At the r2SCAN+D3(BJ)-ATM level, Y2Rh2Zn [Immm] shows a ΔEf of -0.83 eV/atom.

At the LDA level, a neutral vacancy on the Cd sublattice (V_Cd) (site 3 of 3) in ordered Cd₀.₇₅Zn₀.₂₅Se₀.₇₅Te₀.₂₅ [Pmm2] (32-atom cell) shows a computed widest band gap in the vicinity of the Fermi level of 0.490 eV and a computed highest occupied to lowest unoccupied eigenvalue gap of 0.000 eV.

According to GGA-PBEsol, the C2 U1 V1(100) surface [Pnma] (11.0 Å film) has an electron work function of 3.52 eV.

According to r²SCAN, BaNbRhAs2 [I-4m2] has a volume of 22.8 Å^3/atom.

At the PET-OMAD-S (machine-learned potential) level, TiCuAl2 [R-3m] shows a ΔEf of -0.07 eV/atom.

According to HSE06, Ge incorporated on the As sublattice (Ge_As) (6-fold site) in As2 W1 [C2/m] (1 in 24) has an average DOS within approximately ±0.4 eV of the Fermi level of 0.284 states/eV per atom.

At the LDA level, the Pb1 Sr3 Te4(110) surface [P4/mmm] (13.1 Å film) (remark: doubtful: it includes the strain energy of another functional's geometry) shows a γ_surf of 0.40 J/m2.

At the PBEsol+DMFT level, the Bi4 Ni1(101) surface [P4/nbm] (9.0 Å film) shows a largest long-lived d-shell local moment in the paramagnetic state of 0.054 μ_B, a largest instantaneous d-electron local moment of 0.966 μ_B and a quasi-particle mass in units of the bare band mass of 1.065.

According to r2SCAN+D3(BJ), Ge1 Mg2 O8 Si2 [C2/m] (remark: doubtful: it includes the strain energy of another functional's geometry) has a ΔEf of -2.67 eV/atom.

As measured, undoped O3 W1 (monoclinic, P21/c) has a band gap of 2.8 eV. According to DD-r2SCANH, P incorporated on the O sublattice (P_O) (next to 1 W) in O3 W1 [P6₃/mcm] (1 in 18) (remark: doubtful) has a computed widest band gap in the vicinity of the Fermi level of 1.555 eV.

At the rVV10 level, a nanosheet of Ag1 S2 [Fmmm] (2 layers) shows a computed bandgap energy of 0.00 eV.

At the HSE06 level, ordered Ba₂PdTe₀.₂₅S₀.₇₅ [C2/m] shows a formation energy referenced to the Imma phases of Ba₂PdS and Ba₂PdTe of 15.58 meV atom⁻¹.